DFT results

Calculations on Sb<sub>2</sub>Se<sub>2</sub>Te [R-3m, no. 166] (+3% (0001) biaxial strain) with MACE-MPA-0+D3(BJ) (machine-learned potential) yield an E(ε) − E(0) of 9.210 meV atom⁻¹ and a ⟨σ<sub>∥</sub>⟩ (tension positive) of 1.732 GPa.

With rev-vdW-DF2, we obtain for ordered Sn<sub>2.5</sub>Ge<sub>0.5</sub>C<sub>2</sub> [R3m, no. 160] (-0.75% (0001) biaxial strain) a theoretical bandgap energy of 0.00 eV.

With PET-OMAD-S (machine-learned potential), we obtain for ReWO<sub>6</sub> [P4/mmm, no. 123] a bulk modulus K of 240 GPa.

With DFT (PBEsol), we obtain for CuTa [R-3m, no. 166] (+2.25% (0001) biaxial strain) a density of electronic states g(E) within roughly 0.2 eV on either side of the Fermi level of 0.763 states/eV per atom, a mean magnitude of the group velocity on the Fermi surface of 5.042 10⁵ m/s and a ⟨σ<sub>∥</sub>⟩ (tension positive) of 7.297 GPa.